First-principles data

Q: What does DFT (r2SCAN) give for CaSbO4 (P-1)?
A: The E_form is -2.05 eV atom⁻¹.

Task: estimate the DFT (PBEsol) result for CuNbSe3 (R-3).
Answer: E_form -0.48 eV atom⁻¹

Task: estimate the hybrid DFT (HSE06) result for ZrTiN (Pmmn) (remark: doubtful: it includes the strain energy of another functional's geometry).
Answer: E_form -1.30 eV atom⁻¹

Q: What does DFT (LDA) give for MoNi3 (P63/mmc) (remark: doubtful: it includes the strain energy of another functional's geometry)?
A: The E_form is -0.07 eV atom⁻¹.

Task: estimate the DFT (PBEsol) result for ZnHg3S4 (P63mc).
Answer: E_form -0.32 eV atom⁻¹

Q: What does DFT (PBEsol) give for Lu2SiO5 (P21/c)?
A: The E_form is -3.38 eV atom⁻¹.

Task: estimate the r2SCAN+SOC result for Pt8Pd (I4/mmm) (remark: doubtful: it includes the strain energy of another functional's geometry).
Answer: E_form -0.01 eV atom⁻¹

Task: estimate the DFT (LDA) result for Mg2SeIBr (C2/m).
Answer: E_form -1.65 eV atom⁻¹

Q: What does rev-vdW-DF2 give for ThAu2In (Fm-3m) (remark: doubtful: it includes the strain energy of another functional's geometry)?
A: The E_form is -0.67 eV atom⁻¹.

Task: estimate the DFT (r2SCAN) result for InGa3N2Sb2 (C2).
Answer: E_form -0.07 eV atom⁻¹

Q: What does DFT (r2SCAN) give for Ir2BiO6 (P-31m) (remark: not the ground state)?
A: The E_form is -0.94 eV atom⁻¹.

Task: estimate the DFT (PBEsol) result for NiSn4 (Ccce).
Answer: E_form -0.16 eV atom⁻¹